First-principles data

## scission of surface-bound CHC(O)O into surface-bound CO$_{2}$ and CH on Ru(10-11)
rev-vdW-DF2 results
remark: not checked against measurements
reaction energy for separately adsorbed reactants and products: -1.01 eV

## pristine Mo(110), reaction MoOF4 → MoOF3* + F* at a full inhibitor layer of aniline (bound by aniline → C6H6N* + ½ H2; 2.6 per nm²), slab cell with a surface area of 1.54 nm²
rev-vdW-DF2//r2SCAN+rVV10 results
remark: not checked against measurements; the inhibitors move aside, over an unknown barrier
final-state energy with products adsorbed, relative to reactants at infinite separation: -1.08 eV